With HSEsol, we obtain for the (10-10) surface of Zr₃CoAl₃Sn₂ [P-62m, hexagonal] (12.1 Å slab) a magnetic moment of 0.1 μB per atom.

With DFT (r2SCAN), we obtain for the (001) surface of FeSb2 [Pnnm] (4.7 Å film) a magnetic moment of 0.7 μB per atom.

With PBEsol+SOC, we obtain for the (100) surface of MgMnSi [P4/nmm, tetragonal] (3.8 Å slab) a magnetic moment of 0.9 μB per atom.

With DFT-PBEsol, we obtain for the (11-20) surface of SrCrF₆ [R-3m, rhombohedral] (7.1 Å slab) a magnetic moment of 0.2 μB per atom.